Simulation summary

We ran r2SCAN meta-GGA on cubic RhSi (space group P213, #198) (B20 structure, tension along [100], transverse stresses relaxed) and found that its bond distance r_Rh–Si (bond with the largest elongation, ε_tensile = 0%) is 2.527 Å, its bond distance r_Rh–Si (bond with the largest elongation, ε_tensile = 1%) is 2.552 Å, its bond distance r_Rh–Si (bond with the largest elongation, ε_tensile = 2.5%) is 2.598 Å, its bond distance r_Rh–Si (bond with the largest elongation, ε_tensile = 3.8%) is 2.644 Å, its bond distance r_Rh–Si (bond with the largest elongation, ε_tensile = 4.4%) is 2.674 Å and its bond distance r_Rh–Si (bond with the largest elongation, ε_tensile = 5%) is 2.705 Å.

When Rh2Si (space group Pnma) (Co2Si-type structure, axes b < a < c, in shear on (101) along [010], other stresses relaxed) is calculated with r2SCAN meta-GGA, the length of the most stretched Rh–Si bond at 14% shear strain is 2.912 Å.